Within rev-vdW-DF2, the reaction (Cp)* → cyclo[CCHCHCHCH]* + H* on W(110) is found to have a C–H distance in the transition state, breaking bond of 1.63 Å, a ν‡ (magnitude of the imaginary frequency, fixed slab) of 1166 1/cm, a net adsorbate charge at the transition state from Bader analysis of -1.26 e and a zero-point energy correction to the forward activation energy of -0.18 eV.

Within rev-vdW-DF2, the reaction cyclo[CH2CH2CH2CHCH]* → cyclo[CH2CH2CHCHCH]* + H* on Al/Sc-terminated Al3Sc(111) is found to have a C–H distance in the transition state, breaking bond of 1.58 Å, a ν‡ (magnitude of the imaginary frequency, fixed slab) of 795 1/cm, a net adsorbate charge at the transition state from Bader analysis of -1.15 e and a zero-point energy correction to the forward activation energy of -0.17 eV.

the step in which adsorbed CHCCHCCH and adsorbed O react to give adsorbed CHCCHCC and adsorbed OH on Ru(0001) was studied in rev-vdW-DF2, where its C–H distance in the transition state, breaking bond equals 1.46 Å, its d(H–O) at the transition state for the incipient bond equals 1.22 Å, its ν‡ (magnitude of the imaginary frequency, fixed slab) equals 1587 1/cm, its net adsorbate charge at the transition state from Bader analysis equals -1.67 e and its zero-point energy correction to the forward activation energy equals -0.14 eV.

Within rev-vdW-DF2, CH3C(CH3)N* → CH3C(CH2)N* + H* on Ni/Si-terminated NiSi(111) is found to have a C–H distance in the transition state, breaking bond of 1.54 Å, a ν‡ (magnitude of the imaginary frequency, fixed slab) of 1055 1/cm, a net adsorbate charge at the transition state from Bader analysis of -1.38 e and a zero-point energy correction to the forward activation energy of -0.16 eV.

Within rev-vdW-DF2, dissociation of adsorbed CH3NCH2 into adsorbed CH2NCH2 and an adsorbed H atom on Si-terminated PtSi(011) (axes b < a < c) (remark: the barrier may be too low, as DFT didn't follow the whole path) is found to have a C–H distance in the transition state, breaking bond of 1.98 Å, a ν‡ (magnitude of the imaginary frequency, fixed slab) of 102 1/cm, a net adsorbate charge at the transition state from Bader analysis of -0.94 e and a zero-point energy correction to the forward activation energy of -0.14 eV.

the reaction CHNH2* → CNH2* + H* on Si-terminated CoSi2(111) was studied in rev-vdW-DF2, where its C–H distance in the transition state, breaking bond equals 1.44 Å, its ν‡ (magnitude of the imaginary frequency, fixed slab) equals 667 1/cm, its net adsorbate charge at the transition state from Bader analysis equals -0.62 e and its zero-point energy correction to the forward activation energy equals -0.15 eV.

the reaction CH3CHNCH3* → CH3CNCH3* + H* on Al/Rh-terminated RhAl(110) was studied in rev-vdW-DF2, where its C–H distance in the transition state, breaking bond equals 1.50 Å, its ν‡ (magnitude of the imaginary frequency, fixed slab) equals 664 1/cm, its net adsorbate charge at the transition state from Bader analysis equals -0.61 e and its zero-point energy correction to the forward activation energy equals -0.13 eV.

Within rev-vdW-DF2, the elementary step CH3C(CH3)N* + * → CH3C(CH2)N* + H* on Mo(321) is found to have a C–H distance in the transition state, breaking bond of 1.44 Å, a ν‡ (magnitude of the imaginary frequency, fixed slab) of 877 1/cm, a net adsorbate charge at the transition state from Bader analysis of -1.29 e and a zero-point energy correction to the forward activation energy of -0.14 eV.

Within rev-vdW-DF2, the reaction Ti(CH3CH(CH2)CH3)(N(CH3)2)2Cl* → Ti(CH3C(CH2)CH3)(N(CH3)2)2Cl* + H* on Al-terminated Al3Ti(110) (remark: further bonds break past the saddle) is found to have a C–H distance in the transition state, breaking bond of 1.56 Å, a ν‡ (magnitude of the imaginary frequency, fixed slab) of 740 1/cm, a net adsorbate charge at the transition state from Bader analysis of -1.46 e and a zero-point energy correction to the forward activation energy of -0.14 eV.

Within rev-vdW-DF2, dissociation of cyclo[CH2CH2CH2CH2CH]* into cyclo[CH2CH2CH2CHCH]* and H* on the Al-terminated (001) slab of θ-CuAl2 is found to have a C–H distance in the transition state, breaking bond of 1.92 Å, a ν‡ (magnitude of the imaginary frequency, fixed slab) of 293 1/cm, a net adsorbate charge at the transition state from Bader analysis of -0.86 e and a zero-point energy correction to the forward activation energy of -0.16 eV.

the reaction Ni(tmeda)Cl2* → Ni(CH3N(CH3)CH2CHN(CH3)CH3)Cl2* + H* on Al/Ni-terminated NiAl(110) (tmeda: tetramethylethylenediamine) was studied in rev-vdW-DF2, where its C–H distance in the transition state, breaking bond equals 2.07 Å, its ν‡ (magnitude of the imaginary frequency, fixed slab) equals 319 1/cm, its net adsorbate charge at the transition state from Bader analysis equals -0.70 e and its zero-point energy correction to the forward activation energy equals -0.26 eV.

Within rev-vdW-DF2, the reaction Ti(N(CH3)2)2Cl2* → Ti(CH3NCH2)(N(CH3)2)Cl2* + H* on N/Ti-terminated TiN(100) (remark: the barrier may be too low, as DFT didn't follow the whole path) is found to have a C–H distance in the transition state, breaking bond of 1.74 Å, a ν‡ (magnitude of the imaginary frequency, fixed slab) of 353 1/cm, a net adsorbate charge at the transition state from Bader analysis of -0.74 e and a zero-point energy correction to the forward activation energy of -0.18 eV.

the elementary step CH3CH* + * → CH3C* + H* on Cu(111) was studied in rev-vdW-DF2, where its C–H distance in the transition state, breaking bond equals 1.77 Å, its ν‡ (magnitude of the imaginary frequency, fixed slab) equals 802 1/cm, its net adsorbate charge at the transition state from Bader analysis equals -0.49 e and its zero-point energy correction to the forward activation energy equals -0.13 eV.

the reaction CH3CHCO* → CH2CHCO* + H* on Co(0001) was studied in rev-vdW-DF2, where its C–H distance in the transition state, breaking bond equals 1.46 Å, its ν‡ (magnitude of the imaginary frequency, fixed slab) equals 799 1/cm, its net adsorbate charge at the transition state from Bader analysis equals -0.77 e and its zero-point energy correction to the forward activation energy equals -0.14 eV.

the elementary step CH2C(O)CHCHCHCH* + * → CH2C(O)CHCCHCH* + H* on Rh(111) was studied in rev-vdW-DF2, where its C–H distance in the transition state, breaking bond equals 1.60 Å, its ν‡ (magnitude of the imaginary frequency, fixed slab) equals 798 1/cm, its net adsorbate charge at the transition state from Bader analysis equals -0.76 e and its zero-point energy correction to the forward activation energy equals -0.15 eV.

CH3CCH* → CH3CC* + H* on the N-terminated ε-TaN(10-11) surface was studied in rev-vdW-DF2, where its C–H distance in the transition state, breaking bond equals 1.87 Å, its ν‡ (magnitude of the imaginary frequency, fixed slab) equals 818 1/cm, its net adsorbate charge at the transition state from Bader analysis equals -1.42 e and its zero-point energy correction to the forward activation energy equals -0.14 eV.

Within rev-vdW-DF2, the CH3CH2C* → CH3CHC* + H* step on the Ni-terminated δ-Ni2Si(100) slab (axes b < a < c) is found to have a C–H distance in the transition state, breaking bond of 1.78 Å, a ν‡ (magnitude of the imaginary frequency, fixed slab) of 584 1/cm, a net adsorbate charge at the transition state from Bader analysis of -0.98 e and a zero-point energy correction to the forward activation energy of -0.12 eV.

Within rev-vdW-DF2, CH3CNCH* → CH2CNCH* + H* on Al/Ir-terminated IrAl(110) is found to have a C–H distance in the transition state, breaking bond of 1.50 Å, a ν‡ (magnitude of the imaginary frequency, fixed slab) of 801 1/cm, a net adsorbate charge at the transition state from Bader analysis of -0.62 e and a zero-point energy correction to the forward activation energy of -0.14 eV.

the reaction CH3CHCCCH2* → CH3CCCCH2* + H* on Ru/Si-terminated CsCl-type RuSi(110) was studied in rev-vdW-DF2, where its C–H distance in the transition state, breaking bond equals 1.69 Å, its ν‡ (magnitude of the imaginary frequency, fixed slab) equals 646 1/cm, its net adsorbate charge at the transition state from Bader analysis equals -1.71 e and its zero-point energy correction to the forward activation energy equals -0.17 eV.

HCN(ads) → CN(ads) + H(ads) on Si-terminated NiSi2(111) was studied in rev-vdW-DF2, where its C–H distance in the transition state, breaking bond equals 1.31 Å, its ν‡ (magnitude of the imaginary frequency, fixed slab) equals 505 1/cm, its net adsorbate charge at the transition state from Bader analysis equals -0.78 e and its zero-point energy correction to the forward activation energy equals -0.17 eV.

the reaction cyclo[CH2CH2CH2CH2CH]* → cyclo[CH2CH2CH2CHCH]* + H* on Ir(211) was studied in rev-vdW-DF2, where its C–H distance in the transition state, breaking bond equals 1.40 Å, its ν‡ (magnitude of the imaginary frequency, fixed slab) equals 541 1/cm, its net adsorbate charge at the transition state from Bader analysis equals 0.01 e and its zero-point energy correction to the forward activation energy equals -0.06 eV.

Within rev-vdW-DF2, HCHO* → HCO* + H* on C49 TiSi2(021) (Si-terminated, a < c < b setting) is found to have a C–H distance in the transition state, breaking bond of 1.59 Å, a ν‡ (magnitude of the imaginary frequency, fixed slab) of 1005 1/cm, a net adsorbate charge at the transition state from Bader analysis of -1.44 e and a zero-point energy correction to the forward activation energy of -0.17 eV.

the reaction Mo((CH3)3CN)2(N(CH3)2)2* → Mo(CH3C(CH2)(CH3)N)((CH3)3CN)(N(CH3)2)2* + H* on Si-terminated hexagonal MoSi2(10-11) was studied in rev-vdW-DF2 (remark: a lower path, on which other bonds change too, may exist), where its C–H distance in the transition state, breaking bond equals 1.41 Å, its ν‡ (magnitude of the imaginary frequency, fixed slab) equals 1220 1/cm, its net adsorbate charge at the transition state from Bader analysis equals -2.33 e and its zero-point energy correction to the forward activation energy equals -0.25 eV.

CH3C(CH3)N(ads) → CH3C(CH2)N(ads) + H(ads) on Si-terminated Mo3Si(110) was studied in rev-vdW-DF2, where its C–H distance in the transition state, breaking bond equals 1.62 Å, its ν‡ (magnitude of the imaginary frequency, fixed slab) equals 827 1/cm, its net adsorbate charge at the transition state from Bader analysis equals -1.36 e and its zero-point energy correction to the forward activation energy equals -0.17 eV.

CH3CCHC(CH3)O* → CH3CCHC(CH2)O* + H* on Co/Si-terminated CoSi(100) was studied in rev-vdW-DF2, where its C–H distance in the transition state, breaking bond equals 1.58 Å, its ν‡ (magnitude of the imaginary frequency, fixed slab) equals 827 1/cm, its net adsorbate charge at the transition state from Bader analysis equals -1.80 e and its zero-point energy correction to the forward activation energy equals -0.12 eV.

Within rev-vdW-DF2, CH3NH2(ads) → CH2NH2(ads) + H(ads) on Si-terminated RhSi(011) (MnP type, axes b < a < c) is found to have a C–H distance in the transition state, breaking bond of 1.62 Å, a ν‡ (magnitude of the imaginary frequency, fixed slab) of 909 1/cm, a net adsorbate charge at the transition state from Bader analysis of -0.17 e and a zero-point energy correction to the forward activation energy of -0.18 eV.

CH2C(ads) → CHC(ads) + H(ads) on Al-terminated RuAl(100) was studied in rev-vdW-DF2, where its C–H distance in the transition state, breaking bond equals 1.82 Å, its ν‡ (magnitude of the imaginary frequency, fixed slab) equals 633 1/cm, its net adsorbate charge at the transition state from Bader analysis equals -2.55 e and its zero-point energy correction to the forward activation energy equals -0.14 eV.